Simulation summary

crystal	symmetry	case	theory	remark	ΔHf (EF = E_VBM + Eg/2) [eV]
zinc blende ZnSe	F-43m	Mo-on-Zn substitution (Mo_Zn), at the allowed chemical potentials that minimize its formation energy	r2SCAN with HSE06 band edges	-	2.46
C2A	Fmmm	O vacancy defect (Vac_O), 8f (0.25, 0.25, 0.25), growth conditions giving the lowest defect formation energy	r2SCAN with HSE06 band edges	further charges may be stable	0.09
ethylene glycol (C2H6O2)	-	O vacancy defect (Vac_O), 4a position, fractional coordinates 0.01, 0.65, 0.89, equilibrated with the crystal's decomposition phases	r2SCAN+rVV10 with HSE06 band edges	Its formation energy is below zero at every Fermi level, so either the crystal takes up this defect in bulk, or a competing phase that would limit it isn't listed	-0.24
CFN2Y	P2_1/m	Mg-on-Y substitution (Mg_Y), Δμ from equilibrium with the host's decomposition products	r2SCAN with HSE06 band edges	further charges may be stable	2.02
alpha-lithia	-	O vacancy defect (Vac_O), at the allowed chemical potentials that minimize its formation energy	r2SCAN with HSE06 band edges	further charges may be stable	0.89
AlAuSe2	Ibam	Se-on-Al antisite defect (Se_Al), at the allowed chemical potentials that minimize its formation energy	r2SCAN+rVV10 with HSE06 band edges	further charges may be stable	1.40
B6O13Zn4	I-43m	Li-on-Zn substitution (Li_Zn), at the allowed chemical potentials that minimize its formation energy	r2SCAN with HSE06 band edges	further charges may be stable	0.23
hexagonal molybdenum(IV) telluride	-	Co-on-Mo substitution (Co_Mo), at the allowed chemical potentials that minimize its formation energy	r2SCAN+rVV10 with HSE06 band edges	-	1.79